Calculations on an Al atom (bonded to 3 C, and to O of the surface) of intact adsorbed AlMe3 on α-cristobalite SiO₂(101) surface with 2.4 OSi(CH3)3 and 2.4 OH groups per nm² (coverage 0.61 per nm²) with r2SCAN ΔSCF on r2SCAN+rVV10 geometries (remark: its lab check passed, but had no case like this; one of several forms of this termination; its calibration, in a metal, may not carry over) yield an Al 2p3/2 binding energy (referenced to the vacuum level of the adsorbate-free surface, calibrated to one measured line) of 77.24 eV. Calculations on a surface Al atom (bonded to 5 O, and to O of the adsorbate; 2.0 Å below the adsorbate-free surface's top heavy atom) beside intact adsorbed MeCHO on amorphous Al2O3 with 7.2 OH per nm² (coverage 0.90 per nm²) with PBEsol ΔSCF on r2SCAN+rVV10 geometries (remark: one small patch, and a learned potential made the glass; the surface is metastable, as it has a lower form; its calibration, in a metal, may not carry over; at best metastable, as a reacted form is lower) yield an Al 2p3/2 binding energy (referenced to the vacuum level of the adsorbate-free surface, calibrated to one measured line) of 79.57 eV. Calculations on a surface Al atom (bonded to H and 3 N; 0.1 Å above the adsorbate-free surface's top heavy atom) beside reacted H2 (split into H (on N) and H (on Al)) on clean (101̄0) surface of AlN (coverage 1.08 per nm²) with HSE06 ΔSCF on r2SCAN+rVV10 geometries (remark: its lab check passed, but had no case like this; its calibration, in a metal, may not carry over; other products may be lower) yield an Al 2p3/2 binding energy (referenced to the vacuum level of the adsorbate-free surface, calibrated to one measured line) of 77.12 eV. Calculations on a surface Al atom (bonded to 6 Ru and 3 Al, and to O of the adsorbate; 0.1 Å above the adsorbate-free surface's top heavy atom) beside reacted Si(OEt)4 (split into C6H15O3Si (on Al and Ru) and C2H5O (on Al and Ru)) on bare RuAl(110) (coverage 1.00 per nm²) with RPBE ΔSCF on r2SCAN+rVV10 geometries (remark: its lab check passed, but had no case like this; its calibration, in a metal, may not carry over; other products may be lower) yield a BE(Al 2p3/2) relative to the Fermi edge with single-line experimental calibration of 72.25 eV.